DFT results

Q: What does r²SCAN give for NiPdCu2 [P4/mmm]?
A: The atomic volume is 12.1 Å³ per atom.